Relaxed structures from a DFT study of interstitial O near the interface of amorphous Al2O3 on amorphous InGaZnO4

They can include metastable forms and reference structures, such as a clean host or a free molecule. Learned potentials proposed many of the starting structures, and made any amorphous part.

A periodic cell (Al52Ga20In20O159Zn20, charge -1, net moment 1 μB), relaxed in HSE06:
271
Lattice="11 0 0 0 11 0 0 0 25.6374" pbc="T T T"
O 7.562 9.457 0.188
O 0.259 9.896 0.187
Ga 8.295 3.726 0.306
In 2.553 3.915 0.495
O 5.656 7.188 0.61
Zn 6.925 0.227 0.662
Zn 3.557 0.535 0.687
Ga 5.668 5.295 1.027
O 8.958 5.323 1.03
In 9.394 9.064 1.004
O 5.826 3.215 1.146
In 10.935 6.114 1.134
In 3.544 7.484 1.089
O 1.369 7.704 1.108
O 3.818 5.366 1.261
O 9.074 2.691 1.639
O 0.365 0.935 1.695
O 3.054 2.173 1.673
Zn 10.983 2.874 1.652
O 3.285 9.867 1.688
Zn 1.414 9.638 1.802
O 0.918 4.482 2.155
O 5.785 0.29 2.297
O 8.767 10.569 2.401
O 9.634 7.525 2.469
Ga 5.754 2.109 2.551
O 6.361 5.576 2.794
Zn 8.405 5.783 2.886
Ga 10.32 0.287 3.047
O 4.208 7.661 3.082
Ga 2.873 2.033 3.484
O 0.364 9.72 3.459
Zn 8.846 2.855 3.578
In 4.167 9.858 3.573
O 1.026 6.689 3.705
O 7.125 2.054 3.78
O 4.601 2.7 3.878
Zn 4.961 4.664 3.912
Ga 10.704 7.952 3.911
Ga 1.317 4.852 3.981
In 7.303 10.86 4.027
O 1.542 2.985 4.244
O 9.296 4.596 4.218
Zn 2.832 7.093 4.306
In 5.962 7.267 4.277
O 5.987 9.309 4.285
O 2.915 0.444 4.432
O 10.107 1.46 4.426
O 3.191 5.156 4.552
O 7.865 6.943 4.98
O 2.881 8.85 5.114
Zn 1.45 10.152 5.085
O 6.185 4.395 5.437
O 8.653 10.092 5.432
Ga 6.009 2.51 5.506
Zn 0.346 2.854 5.747
O 10.593 8.114 5.692
O 6.185 0.619 5.754
O 0.941 4.92 5.942
In 8.25 5.054 5.923
O 4.951 6.879 6.118
O 7.743 2.122 6.282
In 9.6 0.644 6.391
In 2.913 4.155 6.451
In 8.633 8.261 6.521
Zn 3.104 1.012 6.615
O 4.396 2.514 6.6
Zn 0.286 6.574 6.713
O 0.592 10.732 6.689
In 3.796 8.347 6.946
O 1.79 2.474 7.137
O 10.053 2.616 7.148
O 9.408 6.353 7.341
O 4.132 10.447 7.258
Zn 5.669 5.48 7.375
O 1.692 7.782 7.614
In 6.446 10.866 7.664
O 7.439 4.536 7.774
O 7.055 8.834 7.769
Ga 0.772 9.409 7.943
O 4.052 4.579 8.122
O 8.481 0.399 8.177
In 8.114 2.597 8.394
Ga 4.477 2.728 8.586
O 6.137 1.877 8.693
O 10.128 9.079 8.728
In 0.364 2.957 8.789
Zn 8.618 5.533 8.995
O 4.172 8.416 9.017
Ga 3.898 10.332 9.145
O 3.451 1.216 9.259
O 5.921 6.211 9.265
O 1.972 9.835 9.342
O 9.449 3.775 9.588
Zn 2.25 7.715 9.604
In 6.287 8.212 9.624
O 0.009 1.151 9.74
O 5.743 10.382 9.753
O 1.745 3.883 9.985
In 9.417 10.915 9.986
Zn 1.742 0.55 10.198
O 8.357 7.045 10.243
Ga 9.999 7.911 10.196
Ga 4.686 5.335 10.287
O 4.597 3.474 10.397
O 0.52 6.955 10.427
Zn 6.191 1.226 10.57
O 8.126 1.438 10.643
O 3.221 6.474 10.746
Ga 2.949 3.008 11.174
O 9.764 9.375 11.362
In 9.233 2.86 11.623
In 1.276 5.349 11.572
O 2.239 1.444 11.799
Zn 7.534 6.239 11.941
O 3.37 9.373 11.889
O 5.452 5.956 11.992
Ga 4.235 7.533 11.987
O 5.887 8.519 11.969
O 10.968 3.743 12.153
O 5.291 1.219 12.257
O 8.156 4.497 12.407
Zn 4.986 10.345 12.432
O 2.878 4.274 12.486
O 10.171 1.193 12.871
Ga 0.996 1.315 13.129
Ga 9.793 8.903 13.136
O 8.295 7.727 13.23
Zn 4.388 4.919 13.402
Ga 2.283 9.117 13.368
O 3.287 7.349 13.53
O 0.556 8.264 13.466
Ga 5.953 2.046 13.719
O 0.652 5.585 13.675
Ga 6.688 8.431 13.76
O 7.789 2.194 13.892
Al 0.013 3.992 13.898
O 5.886 3.854 14.016
O 1.532 10.764 13.963
Al 7.787 4.048 14.069
O 6.256 10.179 14.095
O 1.042 2.653 14.369
O 9.492 9.916 14.616
Al 0.674 6.956 14.677
In 9.313 1.047 14.812
O 9.508 3.888 14.854
O 7.484 5.559 15.057
O 3.106 9.22 15.137
O 5.755 7.598 15.228
Al 3.666 7.498 15.339
O 5.321 1.441 15.395
O 4.148 5.689 15.362
O 10.22 7.216 15.622
Al 1.95 10.433 15.696
Al 6.199 10.925 15.687
Al 5.846 5.661 15.829
O 1.998 6.758 15.777
O 3.085 3.399 15.888
Al 1.404 2.539 16.132
Al 2.51 5.052 16.142
Al 8.659 6.467 16.062
Al 9.839 8.952 16.071
O 7.838 0.284 16.248
O 2.238 1.004 16.333
O 10.539 1.879 16.431
Al 4.605 2.741 16.441
O 0.722 4.269 16.431
O 8.205 8.216 16.387
O 0.466 9.654 16.405
Al 9.856 3.575 16.683
O 5.759 4.077 16.787
O 5.543 9.744 16.807
Al 6.516 8.199 16.933
O 8.086 2.789 17.237
O 8.929 5.127 17.216
O 3.98 7.671 17.307
O 6.649 6.373 17.372
Al 7.295 4.297 17.626
O 2.728 10.159 17.709
Al 7.913 1.141 17.787
O 2.612 5.225 17.908
Al 4.201 9.316 17.854
O 4.3 1.909 17.95
O 1.538 2.532 18.129
Al 0.983 9.569 18.114
Al 2.634 1.042 18.172
Al 2.76 6.891 18.356
O 10.287 3.478 18.536
Al 1.124 4.323 18.485
O 1.383 7.937 18.584
O 10.191 9.073 18.584
O 6.497 0.526 18.661
Al 10.896 1.788 18.717
O 6.738 8.481 18.718
O 9.336 0.8 18.768
O 0.861 0.182 18.873
O 0.096 5.746 18.852
Al 7.2 6.766 19.145
Al 9.458 5.03 19.217
O 7.455 4.722 19.336
Al 10.688 7.417 19.278
O 8.933 6.814 19.351
Al 5.121 1.487 19.486
O 4.558 9.342 19.639
Al 9.491 10.29 19.666
Al 6.387 9.953 19.794
O 3.346 0.861 19.905
O 3.469 6.762 19.973
O 1.835 4.269 20.306
O 5.951 6.377 20.356
O 0.436 1.887 20.502
O 5.981 2.788 20.457
O 7.999 10.159 20.509
Al 0.97 0.176 20.752
Al 6.148 4.61 20.78
Al 4.856 7.757 20.757
O 5.58 0.338 20.891
O 9.772 4.692 20.945
O 2.058 9.736 20.852
Al 2.937 5.46 21.027
O 0.111 7.446 21.001
Al 3.751 10.44 20.96
O 10.436 10.354 21.107
Al 1.303 3.027 21.443
O 6.211 8.773 21.459
O 4.361 4.553 21.619
Al 6.595 1.656 21.815
Al 0.07 5.757 21.805
Al 1.664 8.149 21.764
O 3.622 8.273 22.012
Al 7.594 9.615 22.136
O 8.254 2.339 22.241
O 1.843 6.276 22.151
O 7.181 4.844 22.294
Al 8.867 4.195 22.387
O 2.676 2.446 22.48
O 1.006 0.417 22.564
O 0.457 3.985 22.631
O 3.864 10.939 22.756
Al 4.128 3.354 22.902
Al 10.607 10.215 22.887
O 6.997 0.103 23.008
O 9.053 9.062 22.995
O 5.599 2.388 23.12
O 9.781 5.922 23.076
Al 2.468 0.855 23.31
O 0.759 8.817 23.265
O 5.026 6.45 23.568
Al 4.141 7.915 23.636
Al 6.568 5.75 23.692
Al 9.273 7.441 23.748
Al 5.351 10.836 23.723
Al 8.696 1.719 23.856
O 9.986 0.528 24.174
O 9.316 3.528 24.185
O 7.573 7.149 24.178
O 5.359 9.131 24.228
Al 0.098 3.926 24.318
O 4.034 3.451 24.67
O 2.837 8.059 24.781
O 2.152 0.54 24.972
Al 5.703 2.64 25.008
Al 1.037 8.372 24.997
O 6.672 4.598 25.075
O 5.192 0.805 25.211
O 7.503 1.957 25.17
O 0.995 5.132 25.199
O 10.26 7.644 25.207
Al 6.541 8.209 25.172
O 0.581 2.572 25.333
Al 0.435 0.74 25.48

A periodic cell (Al52Ga20In20O159Zn20, charge -2), relaxed in HSE06:
271
Lattice="11 0 0 0 11 0 0 0 25.6374" pbc="T T T"
O 7.603 9.486 0.158
O 0.297 9.922 0.227
Ga 8.296 3.74 0.286
In 2.575 3.951 0.464
Zn 6.922 0.252 0.571
O 5.673 7.194 0.596
Zn 3.605 0.535 0.694
Ga 5.677 5.303 1.018
O 8.976 5.331 1.002
In 9.414 9.077 1.02
O 5.856 3.253 1.113
In 10.949 6.14 1.126
In 3.575 7.521 1.128
O 1.389 7.716 1.109
O 3.83 5.391 1.245
O 3.044 2.212 1.614
O 9.085 2.702 1.614
Zn 10.992 2.924 1.636
O 0.421 0.994 1.712
O 3.353 9.857 1.693
Zn 1.483 9.624 1.844
O 5.771 0.378 2.141
O 0.917 4.53 2.172
O 8.856 10.578 2.41
Ga 5.76 2.151 2.524
O 9.653 7.514 2.469
O 6.38 5.557 2.784
Zn 8.421 5.757 2.863
Ga 10.4 0.308 3.047
O 4.185 7.651 3.131
Ga 2.826 2.086 3.419
O 6.313 9.117 3.549
O 0.397 9.722 3.475
In 4.388 9.913 3.543
Zn 8.859 2.842 3.554
O 1.083 6.77 3.731
O 7.138 2.038 3.766
O 4.569 2.739 3.807
Ga 10.707 7.96 3.92
In 7.324 10.844 3.916
Zn 4.955 4.684 3.963
Ga 1.327 4.91 3.993
O 9.288 4.581 4.196
In 6.024 7.245 4.217
O 2.849 0.437 4.264
O 1.538 3.019 4.274
O 10.056 1.42 4.441
Zn 2.862 7.164 4.409
O 3.191 5.188 4.603
O 5.559 0.281 5.095
O 7.87 6.913 5.063
Zn 1.495 10.182 5.101
O 3.024 8.967 5.19
Ga 5.984 2.413 5.418
O 6.228 4.302 5.401
O 10.507 8.146 5.689
O 8.299 10.157 5.673
Zn 0.287 2.936 5.786
O 0.869 4.984 5.872
In 8.276 5.02 5.934
Zn 3.803 0.648 6.021
O 5.019 6.904 6.089
In 9.586 0.649 6.425
O 7.381 1.727 6.404
In 2.841 4.091 6.444
O 4.348 2.416 6.528
In 8.608 8.216 6.625
O 0.502 10.687 6.645
Zn 0.271 6.607 6.723
In 3.849 8.305 7.015
O 9.86 2.677 7.063
In 6.616 10.872 7.204
O 1.592 2.684 7.262
Zn 5.659 5.452 7.346
O 4.447 10.377 7.342
O 9.413 6.319 7.389
O 1.694 7.781 7.59
O 7.399 4.521 7.753
O 7.024 8.863 7.83
Ga 0.756 9.404 7.929
O 4.075 4.507 8.043
O 8.512 0.38 8.236
In 8.001 2.551 8.331
Ga 4.426 2.649 8.537
O 6.069 1.794 8.721
O 10.113 9.026 8.703
In 0.24 3.041 8.809
Zn 8.536 5.511 9.018
O 4.139 8.407 9.059
Ga 3.965 10.366 9.179
O 3.435 1.196 9.275
O 5.887 6.223 9.256
O 1.977 9.856 9.284
O 9.336 3.744 9.588
O 10.948 1.19 9.723
Zn 2.24 7.767 9.659
In 6.245 8.24 9.667
O 1.685 3.898 10.031
In 9.387 10.927 10.044
Zn 1.703 0.609 10.077
O 5.609 10.307 10.133
Ga 9.982 7.891 10.188
Ga 4.676 5.309 10.281
O 8.335 7.029 10.262
O 4.547 3.461 10.359
O 0.52 6.972 10.454
Zn 6.151 1.235 10.58
O 8.079 1.397 10.738
O 3.202 6.441 10.753
Ga 2.918 2.993 11.162
O 9.757 9.352 11.365
In 9.184 2.856 11.631
In 1.279 5.344 11.585
O 2.189 1.422 11.753
O 3.351 9.283 11.877
O 5.423 5.878 11.998
Zn 7.499 6.239 11.964
Ga 4.213 7.465 12.025
O 5.887 8.397 12.049
O 10.902 3.768 12.16
Zn 5.036 10.3 12.2
O 5.243 1.223 12.286
O 8.111 4.49 12.433
O 2.856 4.224 12.514
O 10.165 1.177 12.877
Ga 0.991 1.298 13.11
Ga 9.795 8.878 13.139
O 8.306 7.703 13.27
Zn 4.38 4.846 13.41
Ga 2.294 9.105 13.368
O 0.561 8.252 13.48
O 3.259 7.311 13.566
Ga 5.945 2.006 13.732
O 0.678 5.562 13.705
Ga 6.694 8.43 13.791
O 7.785 2.182 13.922
Al 10.998 3.982 13.898
O 1.538 10.754 13.959
O 5.872 3.818 14.075
Al 7.766 4.028 14.094
O 6.309 10.18 14.094
O 1.02 2.632 14.369
O 9.506 9.903 14.618
Al 0.696 6.946 14.686
In 9.318 1.031 14.811
O 9.502 3.891 14.873
O 7.475 5.541 15.084
O 3.103 9.207 15.151
O 5.756 7.584 15.258
O 5.335 1.421 15.427
O 4.143 5.676 15.384
Al 3.663 7.486 15.355
O 10.235 7.206 15.627
Al 1.947 10.427 15.685
Al 6.223 10.908 15.682
Al 5.838 5.656 15.85
O 1.997 6.754 15.819
O 3.085 3.384 15.89
Al 8.675 6.455 16.05
Al 1.402 2.53 16.128
Al 2.515 5.041 16.15
Al 9.848 8.94 16.066
O 7.859 0.273 16.265
O 2.229 0.993 16.338
Al 4.615 2.735 16.441
O 0.728 4.261 16.446
O 8.216 8.199 16.396
O 0.47 9.65 16.413
O 10.54 1.876 16.454
Al 9.856 3.574 16.691
O 5.752 4.077 16.82
O 5.558 9.738 16.813
Al 6.524 8.188 16.94
O 8.088 2.798 17.247
O 8.939 5.135 17.23
O 3.987 7.671 17.318
O 6.646 6.365 17.398
Al 7.298 4.311 17.634
O 2.737 10.16 17.728
Al 7.919 1.146 17.79
O 2.623 5.217 17.919
Al 4.21 9.317 17.852
O 4.297 1.907 17.954
O 1.544 2.53 18.135
Al 0.991 9.57 18.119
Al 2.637 1.04 18.171
Al 2.76 6.889 18.35
O 10.293 3.483 18.545
Al 1.128 4.321 18.482
O 1.388 7.939 18.591
O 10.202 9.077 18.601
O 6.503 0.53 18.664
Al 10.901 1.791 18.708
O 6.753 8.486 18.724
O 9.338 0.81 18.779
O 0.86 0.183 18.876
O 0.107 5.751 18.86
Al 9.467 5.037 19.22
Al 7.213 6.774 19.152
O 7.471 4.727 19.347
Al 10.698 7.423 19.288
O 8.944 6.82 19.367
Al 5.124 1.49 19.483
O 4.57 9.347 19.641
Al 9.504 10.3 19.672
Al 6.397 9.96 19.793
O 3.347 0.864 19.911
O 3.475 6.775 19.971
O 1.842 4.276 20.306
O 5.993 2.795 20.442
O 5.961 6.387 20.358
O 0.443 1.895 20.502
O 8.009 10.163 20.509
Al 0.98 0.186 20.751
Al 6.16 4.618 20.77
Al 4.865 7.763 20.761
O 2.059 9.737 20.849
O 5.59 0.347 20.891
O 9.788 4.702 20.951
Al 2.944 5.47 21.017
O 0.121 7.454 21.012
Al 3.75 10.437 20.953
O 10.444 10.371 21.116
Al 1.315 3.032 21.439
O 6.221 8.781 21.465
O 4.372 4.563 21.595
Al 6.611 1.666 21.799
Al 0.085 5.764 21.81
Al 1.676 8.158 21.771
O 3.632 8.288 22.017
Al 7.61 9.62 22.135
O 8.273 2.344 22.225
O 1.859 6.285 22.152
O 7.196 4.858 22.281
Al 8.873 4.199 22.379
O 2.693 2.454 22.473
O 1.024 0.43 22.563
O 0.481 3.997 22.629
O 3.868 10.94 22.741
Al 4.143 3.37 22.879
Al 10.624 10.229 22.893
O 7.012 0.112 22.997
O 9.072 9.072 22.991
O 5.621 2.421 23.089
O 9.803 5.935 23.087
Al 2.486 0.866 23.311
O 0.779 8.836 23.277
O 5.041 6.463 23.537
Al 4.157 7.926 23.642
Al 6.584 5.773 23.676
Al 5.358 10.838 23.691
Al 8.721 1.727 23.841
Al 9.293 7.457 23.752
O 10.006 0.535 24.177
O 9.328 3.536 24.165
O 7.588 7.17 24.172
O 5.379 9.143 24.227
Al 0.105 3.94 24.31
O 4.056 3.49 24.64
O 2.861 8.077 24.794
O 2.181 0.555 24.975
Al 5.716 2.668 24.973
O 6.694 4.617 25.045
Al 1.066 8.404 25.014
O 5.186 0.842 25.143
O 7.515 1.974 25.138
O 1.002 5.145 25.195
O 10.278 7.675 25.211
Al 6.565 8.23 25.18
O 0.585 2.587 25.323
Al 0.472 0.757 25.499

A periodic cell (Al52Ga20In20O159Zn20, charge -2), relaxed in HSE06:
271
Lattice="11 0 0 0 11 0 0 0 25.6374" pbc="T T T"
O 7.546 9.439 0.154
O 0.241 9.865 0.155
Ga 8.275 3.708 0.317
In 2.521 3.885 0.478
O 5.629 7.158 0.578
Zn 6.932 0.211 0.667
Zn 3.536 0.518 0.66
Ga 5.649 5.264 1.021
O 8.944 5.307 1.021
In 9.373 9.027 0.982
O 5.809 3.177 1.134
In 3.515 7.436 1.057
O 1.35 7.676 1.084
O 3.798 5.331 1.221
In 10.927 6.079 1.172
O 2.957 2.135 1.623
O 9.039 2.666 1.641
Zn 10.948 2.834 1.646
O 3.282 9.811 1.604
O 0.325 0.895 1.658
Zn 1.404 9.616 1.769
O 0.912 4.419 2.171
O 5.782 0.274 2.288
O 9.632 7.509 2.449
O 8.731 10.508 2.387
Ga 5.758 2.095 2.568
O 6.347 5.539 2.769
Zn 8.39 5.764 2.902
Ga 10.291 0.23 3.011
O 4.192 7.599 3.052
Ga 2.832 2.051 3.439
O 0.389 9.704 3.44
In 4.208 9.762 3.456
Zn 8.887 2.84 3.624
O 1.014 6.658 3.641
O 7.131 2.05 3.787
O 4.541 2.698 3.797
Zn 4.943 4.609 3.907
Ga 10.719 7.936 3.881
Ga 1.262 4.809 4.014
In 7.262 10.852 4.045
O 9.357 4.611 4.168
O 6.019 9.225 4.196
O 2.999 0.396 4.311
O 1.517 2.925 4.315
Zn 2.801 7.078 4.287
In 5.952 7.182 4.298
O 10.072 1.396 4.361
O 3.177 5.147 4.528
O 7.86 6.864 4.979
O 2.904 8.846 5.095
Zn 1.488 10.176 5.091
O 6.177 4.439 5.409
O 8.536 10.146 5.531
Ga 6.236 2.549 5.59
O 10.57 8.125 5.65
O 6.02 0.634 5.693
In 8.294 4.902 5.93
O 0.97 4.979 5.922
Zn 4.006 0.79 5.995
Zn 0.613 2.861 6.009
O 4.914 6.851 6.136
O 7.984 2.55 6.214
In 9.606 0.737 6.342
In 3.016 4.283 6.487
In 8.616 8.214 6.471
O 4.446 2.583 6.558
O 0.55 10.732 6.639
Zn 0.289 6.604 6.708
In 3.765 8.312 6.969
O 10.246 2.528 7.262
O 9.442 6.351 7.328
O 4.268 10.356 7.255
Zn 5.742 5.549 7.416
O 1.932 2.832 7.475
O 1.675 7.817 7.62
In 6.526 10.839 7.599
O 7.439 4.644 7.837
O 7.093 8.808 7.767
Ga 0.772 9.468 7.937
O 8.487 0.48 8.136
O 4.154 4.625 8.19
In 8.141 2.67 8.342
Ga 4.409 2.691 8.547
O 6.141 1.899 8.606
O 10.151 9.151 8.781
In 0.413 3.057 8.94
Zn 8.656 5.605 9.006
O 4.156 8.427 9.047
Ga 3.938 10.346 9.121
O 5.939 6.276 9.32
O 1.982 9.882 9.317
O 3.537 1.177 9.351
O 9.455 3.828 9.597
In 6.307 8.258 9.641
Zn 2.245 7.779 9.652
O 5.8 10.384 9.738
O 0.024 1.236 9.906
In 9.434 10.97 9.961
O 1.797 3.97 10.137
Zn 1.787 0.599 10.19
Ga 4.658 5.324 10.209
Ga 10.022 7.973 10.243
O 8.392 7.086 10.276
O 4.606 3.46 10.413
Zn 6.172 1.278 10.502
O 0.544 7.023 10.498
O 8.118 1.463 10.637
O 3.223 6.475 10.756
Ga 2.994 3.04 11.269
O 9.755 9.434 11.398
In 9.242 2.872 11.608
In 1.316 5.4 11.649
O 2.269 1.461 11.837
Zn 7.524 6.231 11.922
O 3.375 9.364 11.887
O 5.46 5.957 11.99
Ga 4.252 7.517 11.984
O 5.892 8.527 11.985
O 5.322 1.222 12.238
O 10.952 3.779 12.175
O 8.15 4.494 12.422
Zn 5.003 10.353 12.386
O 2.888 4.278 12.603
O 10.166 1.211 12.901
Ga 0.991 1.32 13.123
Ga 9.79 8.921 13.156
O 8.304 7.727 13.256
Zn 4.443 4.936 13.394
Ga 2.29 9.114 13.361
O 3.289 7.351 13.532
O 0.554 8.267 13.493
Ga 5.96 2.037 13.711
O 0.654 5.586 13.733
Ga 6.693 8.435 13.76
O 7.788 2.19 13.924
Al 0.005 3.991 13.914
O 5.896 3.844 14.046
O 1.528 10.761 13.955
Al 7.788 4.04 14.081
O 6.262 10.181 14.097
O 1.022 2.644 14.389
Al 0.672 6.972 14.713
O 9.493 9.915 14.653
In 9.314 1.044 14.824
O 9.505 3.886 14.878
O 7.484 5.552 15.073
O 3.108 9.221 15.142
O 5.752 7.595 15.232
Al 3.672 7.499 15.336
O 5.314 1.434 15.392
O 4.147 5.69 15.375
O 10.225 7.218 15.668
Al 1.944 10.432 15.678
Al 6.197 10.922 15.684
Al 5.843 5.651 15.833
O 2.006 6.767 15.803
O 3.08 3.393 15.897
Al 1.404 2.536 16.14
Al 2.515 5.051 16.137
Al 8.657 6.465 16.069
Al 9.833 8.953 16.112
O 7.831 0.281 16.258
O 2.233 0.996 16.334
Al 4.603 2.733 16.434
O 8.194 8.209 16.399
O 0.476 9.649 16.403
O 10.538 1.872 16.47
O 0.719 4.264 16.451
Al 9.851 3.573 16.694
O 5.75 4.07 16.798
O 5.542 9.743 16.808
Al 6.503 8.189 16.93
O 8.079 2.787 17.248
O 8.922 5.125 17.23
O 3.985 7.67 17.313
O 6.637 6.362 17.38
Al 7.286 4.296 17.629
O 2.73 10.158 17.722
Al 7.9 1.138 17.791
O 4.296 1.899 17.945
O 2.611 5.218 17.909
Al 4.2 9.315 17.851
O 1.538 2.524 18.133
Al 0.991 9.564 18.106
Al 2.632 1.036 18.168
Al 2.754 6.887 18.343
O 10.282 3.473 18.541
Al 1.117 4.317 18.473
O 10.174 9.063 18.548
O 1.375 7.932 18.582
O 6.487 0.517 18.664
Al 10.885 1.777 18.69
O 6.725 8.472 18.718
O 9.322 0.79 18.768
O 0.087 5.741 18.845
O 0.845 0.171 18.864
Al 7.189 6.758 19.145
Al 9.45 5.024 19.212
O 7.445 4.715 19.34
Al 10.679 7.41 19.265
O 8.922 6.81 19.355
Al 5.111 1.477 19.482
O 4.549 9.334 19.637
Al 9.479 10.275 19.65
Al 6.376 9.943 19.792
O 3.338 0.854 19.902
O 3.457 6.753 19.966
O 1.815 4.263 20.301
O 5.938 6.365 20.352
O 0.419 1.875 20.49
O 5.972 2.776 20.451
O 7.99 10.144 20.502
Al 0.952 0.166 20.738
Al 4.844 7.746 20.749
Al 6.136 4.597 20.773
O 2.045 9.727 20.838
O 5.569 0.327 20.887
O 9.763 4.677 20.938
Al 2.925 5.448 21.016
O 0.101 7.433 20.988
Al 3.737 10.428 20.952
O 10.426 10.327 21.089
Al 1.282 3.016 21.432
O 6.2 8.759 21.452
O 4.345 4.532 21.603
Al 6.583 1.639 21.809
Al 0.06 5.743 21.795
Al 1.652 8.139 21.751
O 3.608 8.268 21.998
O 1.832 6.266 22.142
Al 7.582 9.599 22.129
O 8.241 2.32 22.229
O 7.167 4.826 22.286
Al 8.853 4.181 22.379
O 0.986 0.402 22.548
O 2.66 2.43 22.461
O 0.447 3.976 22.628
O 3.849 10.926 22.745
Al 4.113 3.333 22.89
Al 10.591 10.193 22.873
O 6.98 0.082 22.999
O 9.039 9.039 22.98
O 5.586 2.372 23.108
O 9.765 5.906 23.06
O 0.744 8.799 23.246
Al 2.449 0.84 23.293
O 5.008 6.426 23.53
Al 4.122 7.888 23.619
Al 6.548 5.727 23.687
Al 9.252 7.419 23.738
Al 5.335 10.813 23.715
Al 8.682 1.707 23.846
O 9.965 0.506 24.151
O 9.292 3.515 24.17
O 7.551 7.129 24.162
O 5.333 9.106 24.212
Al 0.071 3.912 24.313
O 4.013 3.422 24.654
O 2.807 8.011 24.749
O 2.129 0.518 24.948
Al 5.686 2.614 25.002
Al 1.011 8.335 24.978
O 6.652 4.574 25.065
O 5.177 0.782 25.199
O 7.489 1.932 25.157
O 0.965 5.111 25.207
O 10.242 7.614 25.189
Al 6.518 8.189 25.158
O 0.547 2.547 25.311
Al 0.412 0.714 25.457
